Simulation summary

formula  space group  case  theory  remark  result
alpha-Al2O3  R-3c  Hf on Al's site next to interstitial H, net spin 0 μB at charge +2 and 1 μB at charge +1, in a metastable form at charge +1  DFT-HSE06  one charge is never the lowest (negative U); the pair isn't bound at some charges; such barriers missed their lab check, and real ones can be far lower  E_b (Marcus), electron capture, q = +2 0.02 eV
aminated monoclinic HfO2(001), with 3.8 bridging NH2 and 3.8 bridging OH per nm², after adding 3.8 HF per nm²  -  one impact of a neutral 25 eV Ar atom, θ_i = 0°, b = 0.12 Å from F at +0.3 Å and 1.94 Å from Hf at −0.8 Å relative to the top, T_slab = 0 K  r2SCAN molecular dynamics  one trajectory, not a mean  max. Ar depth relative to the highest host atom (positive below, negative above) -0.69 Å; closest approach d_min of the incident particle to any F atom 1.55 Å; closest approach d_min of the incident particle to any H atom 2.20 Å; closest approach d_min of the incident particle to any Hf atom 2.53 Å; closest approach d_min of the incident particle to any N atom 3.09 Å; closest approach d_min of the incident particle to any O atom 2.47 Å
Si(110), with one H on each top Si atom, then modified (added HF: 0.8 per nm²)  -  recoil ejection of H from the surface, kick along the outward normal to the H atom, which has 1 H-Si bond to the surface and lies 1.14 Å below the highest atom, 1.25 nm² cell at 0 K  r2SCAN molecular dynamics  this method missed its lab check on differences between elements' cohesive energies  threshold recoil energy E_th 3.90 eV; ratio of the recoil energy threshold to the removal energy with atoms held fixed 1.06
SiCl3–H bond-breaking step SiHCl3* → SiCl3* + H* on Si-terminated Mo3Si(110) with 3.0 CO nm⁻² preadsorbed  -  simulation cell of 1.35 nm² in the surface plane  RPBE//rev-vdW-DF2  any barrier to entering the layer is left out  transition-state energy relative to the gas-phase reactant 0.52 eV
iridium (100) substrate carrying an adsorbed layer of atomic hydrogen  -  simulation cell of 1.19 nm² in the surface plane  optB88-vdW//rev-vdW-DF2  -  mean energy of formation per adsorbate from H2(g) at 15.9 per nm² -0.58 eV; mean energy of formation per adsorbate from H2(g) at 21.0 per nm² -0.50 eV; mean energy of formation per adsorbate from H2(g) at 23.5 per nm² -0.45 eV
Si3H8* → SiH3SiHSiH3* + H* on Si-terminated C54-TiSi2(111) with 5.9 I/nm² preadsorbed  -  simulation cell of 1.36 nm² in the surface plane  RPBE//rev-vdW-DF2  the layer has a lower arrangement that the search missed; it binds differently on the clean surface; the clean surface's value is doubtful  coverage-induced shift of the transition-state energy from its clean-surface value, both relative to the gas phase 1.99 eV
the product complex of the gas-phase ligand exchange MoH2Cp2 + SiCl4 → MoHCp2Cl + SiHCl3  -  singlet  r2SCAN-D4//ωB97X-D3(BJ)  not checked against measurements  ΔH(298 K) relative to separated reactants 8.1 kJ mol⁻¹
clean m-WO3(001) surface with an adsorbed W_5 cluster  -  lowest in energy among the flat-lying isomers  r2SCAN+rVV10  an atom lies within the surface; the flat form isn't level  minimum W-W interatomic distance in the cluster 2.37 Å; shortest adsorbate–O(surface) distance 1.94 Å; net atomic charge summed over the cluster, Bader method 4.15 e; net spin magnetization of the cluster by Hirshfeld partitioning 0.2 μB; cluster adhesion energy referenced to the unrelaxed gas-phase cluster in its supported shape (positive means bound) 13.44 eV
amorphous indium zinc oxide with an atomic In:Zn ratio of 1:3  -  O atom (bonded to 2 In and 2 Zn; 2.91 Å from the defect) at interstitial H (charge -1; as a hydroxyl; nearest metals Zn at 2.5 Å, In at 2.5 Å, Zn at 2.6 Å, In at 2.7 Å and Zn at 2.7 Å)  HSE06 on r2SCAN geometries  such values missed their lab check; a learned potential made the glass; it may ionize in a larger cell; metals trap two of the electrons, and in HSE06 such forms are almost never as stable as charge +1  NQCC C_Q for ¹⁷O -2.51 MHz
aqueous cleavage of the Si-H bond of SiH(NH2)2-H (a cluster model of hydrogen-rich nitride or polysilazane) by F⁻  -  associative pathway, 3 additional explicit waters, etchant concentration 1 mol/L  r2SCAN-D4/SMD//B3LYP-D4  this method missed its lab check; the change with temperature is unreliable  log10(k_Eyring/s⁻¹) per bond at 80 °C with 1 mol/L etchant 0.9
reaction SiHCl3* → SiCl3* + H* on Ru/Si-terminated CsCl-type RuSi(110) precovered with 7.2 Cl per nm²  -  simulation cell of 0.97 nm² in the surface plane  RPBE//rev-vdW-DF2  the layer rearranges into a higher form than its reference, and a lower one may exist; a lower path may have been missed; DFT didn't follow the whole path  transition-state energy relative to the gas-phase reactant 2.37 eV
beta-Ga2O3  -  zirconium-for-gallium substitution complexed with the oxygen vacancy, occupying the Ga(6 O, mean 2.00 Å) and O(4 Ga, mean 2.01 Å) sites, net magnetization 1 μB in charge state +2 and 0 μB in charge state +1, metastable configuration in charge states +2 and +1  HISS  one charge is never the lowest (negative U); the pair isn't bound at some charges; such values missed their lab check  emission FWHM at 0 K for electron capture in charge state +2 0.51 eV
amorphous multicomponent oxide with In, Ga and Zn cations in a mole ratio of 5:1:6  -  Zn atom (with a share of the trapped electrons; neighbours O at 2.05, 2.13 and 2.17 Å; nearest metal Zn at 2.60 Å; 1.56 Å from the defect) at an O vacancy (charge 0; the missing O was bonded to 4 Zn; nearest metals Zn at 1.5 Å, Zn at 1.6 Å, Zn at 1.7 Å, Zn at 2.9 Å and Zn at 3.2 Å)  LAK on r2SCAN geometries  such values missed their lab check; a learned potential made the glass  C_Q (e²qQ/h) of ⁶⁷Zn 20.5 MHz; η (EFG) 0.31
Ir-doped Cu(110) (one substitutional dopant, site 2.5 Å below the surface)  -  -  rev-vdW-DF2  this method missed its lab check on pure metals  energy to replace one copper atom with iridium using the elemental solids as reservoirs 0.48 eV; ΔE_seg (this site minus the equivalent site at 3.7 Å depth) 0.25 eV
wurtzite ZnO  P63mc  arsenic-for-zinc substitution, spin-polarized, total moment 1 μB at charge state +2 and 0 μB at charge state +1  HISS  one charge is never the lowest (negative U); this method missed its lab check  (+2/+1) double donor level above the valence band 1.63 eV; (+2/+1) double donor level below the conduction band 1.83 eV
AlN (0001) face bearing NH3 on one in four first-layer Al atoms and NH2 on all the others, once it has adsorbed 8.0 HCl/nm²  -  removal of one surface atom as NH3(g), lateral cell area of 1.00 nm²  HSE06//r2SCAN+rVV10  not checked against measurements; an upper bound; the polar slab has an unscreened field  ΔE_removal at the most favorable site found, with any ligands drawn from the surface 1.50 eV